[PBEsol] AsIn3NP (P3m1), (11-20) face, 4.0 Å film: surface energy = 0.40 J/m2
[MACE-MPA-0 (machine-learned potential)] SiTi (Cmmm), (100) face, 3.6 Å film: surface energy = 1.68 J/m2
[PW91] HfSi2Zr (Pmn21), (100) face, 3.8 Å film (remark: doubtful: it includes the strain energy of another functional's geometry): surface energy = 1.93 J/m2
[SevenNet-l3i5 (machine-learned potential)] AgCo2Ir (Pmmm), (110) face, 8.5 Å film: surface energy = 1.66 J/m2
[PET-MAD-S 1.6 (machine-learned potential)] Al2AsGaSb2 (Imm2), (010) face, 12.7 Å film: surface energy = 0.67 J/m2
[PBE] MoSi4W (Cmmm), (010) face, 3.9 Å film: surface energy = 2.33 J/m2
[MACE-MPA-0 (machine-learned potential)] TiSnSe4 (Imma), (110) surface, 10.4 Å film: surface energy = 0.20 J/m2
[PBE] wurtzite ZnO (P63mc), (10-10) surface, 5.6 Å film: surface energy = 0.99 J/m2
[RPBE] zircon-type ScPO4 (I41/amd), (110) surface, 7.0 Å film (remark: doubtful: it includes the strain energy of another functional's geometry): surface energy = 0.62 J/m2
[PBE] CdPbSSe (R3m), (11-20) face, 6.2 Å film: surface energy = 0.24 J/m2
[PBEsol+D3(BJ)] α-AlLiO2, (11-20) face, 8.5 Å film (remark: doubtful: it includes the strain energy of another functional's geometry): surface energy = 2.89 J/m2
[PET-OMAD-S+D3(BJ) (machine-learned potential)] cubic AsB (F-43m), (110) face, 8.5 Å film: surface energy = 2.06 J/m2
[SevenNet-0 (machine-learned potential)] LiF (Fm-3m), (110) surface, 4.3 Å film: surface energy = 0.76 J/m2; vs experiment: LiF (Fm-3m): surface energy = 0.34 J/m² (single crystal, solid-vapour)
[r2SCAN] HgSeTeZn (R3m), (11-20) face, 4.3 Å film (remark: doubtful: it includes the strain energy of another functional's geometry): surface energy = 0.19 J/m2
[LDA] beta-N4Si3, (0001) face, 4.4 Å film (remark: doubtful: it includes the strain energy of another functional's geometry): surface energy = 3.30 J/m2; vs experiment: N4Si3 (phase not stated): mean surface energy = 1.8 J/m² (clean powder)
[PBEsol] Cd2IP3 (C2/c), (001) face, 11.1 Å film: surface energy = 0.73 J/m2
[PET-OMAD-S (machine-learned potential)] InN4Sc2Y (I4/mmm), (100) face, 7.0 Å film: surface energy = 1.05 J/m2
[r2SCAN] SiO2 (P21), (100) surface, 4.3 Å film: surface energy = 0.67 J/m2; vs experiment: SiO2 (amorphous): mean surface energy = 0.26 J/m² (siloxane (Si-O-Si) surface)
[MEAM (force field)] MgAl4 (R-3m), (10-11) surface, 7.6 Å film: surface energy = 0.81 J/m2
[PBE] Al2GaN4Sc (P4mm), (110) face, 4.3 Å film: surface energy = 0.96 J/m2
[PBE] AlGaTi2 (Pmmm), (110) face, 9.3 Å film: surface energy = 1.62 J/m2
[MS2] 4H-Cu (P63/mmc), (0001) surface, 14.7 Å film (remark: doubtful: it includes the strain energy of another functional's geometry): surface energy = 1.66 J/m2; vs experiment: Cu (Fm-3m): mean surface energy = 1.65 J/m² (solid-vapor)
[PBEsol] AlGaInP3 (C2221), (110) face, 10.6 Å film: surface energy = 1.32 J/m2
[PET-OMat-S (machine-learned potential)] AlAs3BIn (Imm2), (100) face, 5.7 Å film: surface energy = 0.57 J/m2